Computed values

crystal, space group, system, method, remark, result
gas-phase abstraction Ir(EtCp)(cod) + H → Ir(cyclo[C(CHCH3)CHCHCHCH])(cod) + H2, -, "cod: 1,5-cyclooctadiene", PBE0-D3(BJ)//ωB97X-D3(BJ), the same calculation in ωB97M-V missed its lab check on activation energies, doublet TS enthalpy relative to isolated reactants (T = 298 K) 2.0 kJ/mol
intermetallic RhAl, Pm-3m, "Ga_Rh at the (110) APB, with a shift of 1/2[1-11], after sliding sideways from the ideal structure", DFT (r2SCAN), -, "Bader charge of Ga at the site nearest the fault plane -0.40 e; distance between gallium and its closest atom, for Ga on the site nearest the fault plane 2.635 Å; QTAIM charge of Ga at a site remote from the fault -0.71 e; shortest interatomic distance to Ga at a site far from the fault 2.633 Å; defect relaxation volume away from the fault, in the bulk-like region 4.2 Å3"
TiAl, P4/mmm, "L10 structure, in tension along [001], other stresses relaxed", DFT (r2SCAN), past the first instability in r2SCAN, strain energy at 20% tensile strain 228.6 meV atom⁻¹; strain energy at 22.5% tensile strain 284.5 meV atom⁻¹; strain energy at 25% tensile strain 344.7 meV atom⁻¹; strain energy at 27.5% tensile strain 408.4 meV atom⁻¹; strain energy at 30% tensile strain 474.6 meV atom⁻¹; strain energy at 32.5% tensile strain 542.7 meV atom⁻¹
formation of [Co(C6H5N3)(H2O)5]²⁺ from [Co(H2O)6]²⁺ and C6H5N3 in aqueous solution with release of H2O, -, "ligand, in any protonation state: benzotriazole", r2SCAN-D4/SMD//B3LYP-D4 with no outer waters, the same calculation in ωB97M-V/SMD missed its lab check; the method's mean absolute error on like measurements is 8.8 log units, log10 K_assoc at T = 25 °C 0.9
β-Si3N4, -, "defect pair of an oxygen substitutional on nitrogen and a carbon substitutional on nitrogen, charge 0, on the N site with 3 Si at 1.73 to 1.74 Å and the N site with 3 Si at 1.73 Å, atom: C with 3 Si at 1.71 to 1.76 Å, part of the defect", PBEsol ΔSCF on r2SCAN geometries, such values missed their lab check, C 1s binding energy minus that of carbon substituting for silicon in charge state 0 -7.72 eV
the reaction SiIOCH(CH2N(CH3)2)(CH3)* → dmap* + SiI* on Si-terminated NiSi2(111), -, dmap: 1-dimethylamino-2-propoxide, r2SCAN+rVV10//rev-vdW-DF2, the same calculation in rev-vdW-DF2 missed its lab check, barrier height from the adsorbed reactant to the transition state 0.22 eV
peroxide defect (q = +2) formed by hole self-trapping in amorphous In-Zn oxide with In:Zn = 2:1, -, "on atoms within a few Å of an O site at the top of the valence band, originally bonded to Zn at 1.90 Å, Zn at 2.06 Å, In at 2.19 Å, In at 2.34 Å", HISS, "a learned potential made the glass; not checked against measurements, and a related check on crystals missed; one site in one model", Ec − ε(0/2+) 1.47 eV; ε(0/2+) − Ev 1.36 eV
one Zn atom on free-standing pristine monolayer 1T-HfS2, -, -, RPBE on r2SCAN+rVV10 geometries, not checked against measurements; may not be converged, "Eb for penetration through the sheet, from the landing site 3.68 eV"